First-principles data

Q: What does GGA-PBEsol give for In2GaP2As in P-3m1?
A: The density of states within about 0.4 eV of the Fermi level is 0.459 states/eV per atom.

Task: estimate the HSE result for neutral Au on the In site in YAuIn in P31m (27-atom simulation cell).
Answer: density of states within about 0.4 eV of the Fermi level 0.388 states/eV per atom